Computed values

r2SCAN run on Ti5Ga3S [P63/mcm, #193] finished: S quadrupolar coupling magnitude = 3.86 MHz, highest ν_NQR(S) = 1.93 MHz
r2SCAN+rVV10 run on C8H2O4Br4 [C2/m, #12] finished: Br quadrupolar coupling magnitude = 609 MHz, highest ν_NQR(Br) = 305 MHz
r2SCAN run on BaRuTeO6 [P312, #149] finished: Ru quadrupolar coupling magnitude = 206 MHz, highest ν_NQR(Ru) = 61.8 MHz, EFG V_zz (Te) = 5.06 ×10²¹ V/m², quadrupole asymmetry parameter for tellurium = 0.00, EFG V_zz (O) = 8.93 ×10²¹ V/m², quadrupole asymmetry parameter for oxygen = 0.86
r2SCAN+rVV10 run on LiPuH2Cl8 [P-1, #2] finished: H quadrupolar coupling magnitude = 0.160 MHz, highest ν_NQR(H) = 0.121 MHz